otherwise Br-covered Si(001) with a (2×1) reconstruction, reaction AsH3(g) → AsH2* + H* (dissociative adsorption) at the two atoms of one dimer (bare Si and bare Si), 2.36 nm² cell / rev-vdW-DF2//r2SCAN+rVV10 (remark: not checked against measurements) / ΔE_ads before reaction (negative if bound): -1.01 eV / E(product) − E(separated reactants): -2.38 eV
non-crystalline SiO2 bearing 4.1 surface OH groups per nm², reaction O-H* + InMe3 → O-InMe2* + CH4 (first ligand exchange), 1.45 nm² cell / HSE06-D3(BJ)//r2SCAN+rVV10 with a CCSD(T) cluster correction (remark: not checked against measurements; one patch of a glass that a learned potential made) / pre-reaction adsorption energy (negative = energetically favorable): -0.84 eV / E_rxn (non-interacting reactants to non-interacting products): -1.95 eV / reaction energy ΔEr before product desorption, referenced to the separated reactants: -2.04 eV / ΔE for desorption of the volatile product: 0.10 eV